Simulation summary

Formula  Case  Method  Remark  Solvation contribution to the Gibbs free energy of activation (implicit solvent, 25 °C) [kJ/mol]  ZPE correction to the activation free energy at 25 °C [kJ/mol]  Thermal enthalpy term in the activation free energy at 25 °C [kJ/mol]  Entropic component of the activation free energy (−TΔS, 25 °C) [kJ/mol]
Ge-H bond cleavage in GeH$_{2}$(SiH$_{3}$)-H (a cluster model of SiGe) by F⁻ in aqueous solution  direct mechanism with no adduct intermediate, 3 additional explicit waters, etchant concentration 1 mol/L  ωB97M-V/SMD//B3LYP-D4  this method missed its lab check; ωB97M-V's barriers for Ge and SiGe are far above those from measured etch rates  51.6  -3.6  -0.2  49.1